{"compound": "OH-terminated amorphous SiO2 (4.1 OH nm⁻²)", "system": "band of the antisymmetric deformation of CH3 bonded to Si (6 modes per cell) at the reacting site after the step O-H* + SiMe3Cl → O-SiMe3* + HCl, A_cell = 1.5 nm²", "method": "GGA-PBEsol", "remark": "not checked against measurements; one small patch, and a learned potential made the glass; the product may have lower forms; rough, from few k-points", "infrared intensity (per cell, summed over both in-plane directions) [km/mol]": 25}
{"compound": "otherwise hydrogen-covered silicon (110) face", "system": "band of the antisymmetric Ge-H stretch of GeH3 bonded to Si (one mode per cell) at the reacting site after the step GeH4(g) → GeH3* + H* (at two bonded surface atoms (bare Si and bare Si)), A_cell = 1.3 nm²", "method": "r2SCAN+rVV10", "remark": "not checked against measurements; this method's intensities are noisy on Si and Ge, and weak ones by twofold or more; the product may have lower forms", "infrared intensity (per cell, field normal to the surface) [km/mol]": 0.0}